Simulation summary

When hexagonal Ge3As2Te6 (#186) (scheme: MBD-FI, parts: layers) is calculated with HSE06+TS, the exfoliation energy in HSE06+TS is 16.7 meV/Å².
When tetragonal NbInAl2(110) (#139) is calculated with DFT-PBEsol, the surface energy is 1.53 J/m2.
We ran DFT-r2SCAN on orthorhombic CsBaAu3 (#51) and found that its density is 8.82 g/cm³, its energy above competing phases is 30 meV/atom, its cohesive energy is 3.19 eV/atom and its states at Fermi level is 0.21 per eV per atom.
We ran DFT-HSE06 on trigonal Mg2BeAsCl3 (#164) and found that its calculated band gap is 1.91 eV.
When In7AsP6 (R3) is calculated with r2SCAN+rVV10, the shear modulus is 33 GPa and the Young's modulus is 86 GPa.
When orthorhombic Cu2In3Sn (#42) is calculated with DFT-r2SCAN, the formation energy is 0.01 eV/atom.
When Li2ZnNi3O8 (P213) is calculated with DFT-HSE06, the calculated band gap is 2.75 eV.
When triclinic Be3Al4O9 (#2) is calculated with DFT-HSE06, the calculated least direct gap is 7.84 eV.
We ran DFT-r2SCAN on cubic LaBe3N3 (#223) and found that its calculated band gap is 2.05 eV.
We ran DFT-r2SCAN on tetragonal ordered CdSn0.5Ge0.5N2 (#82) and found that its magnetic moment is 0.00 μB/atom.
We ran DFT-PBEsol on tetragonal Zr3Sb(001) (#86) and found that its surface energy is 1.56 J/m2.
When tetragonal ordered Mg0.5Hg0.5Te(110) (#122) is calculated with r2SCAN+rVV10, the ionization potential is 5.61 eV.
We ran DFT-r2SCAN on rhombohedral Ti3N4 (titanium(IV) nitride) (#166) and found that its volume is 11.2 Å³/atom.
We ran DFT-r2SCAN on triclinic Cd3Zn7Al4Se15 (#1) and found that its magnetic moment is 0.00 μB/atom.
When Na3Cd2TaO6 (C2/m) is calculated with r2SCAN+rVV10, the calculated band gap is 2.82 eV.
When monoclinic CaCd(AsO4)(OH) (#15) is calculated with DFT-r2SCAN, the density is 4.22 g/cm³, the energy above competing phases is 17 meV/atom and the cohesive energy is 4.37 eV/atom.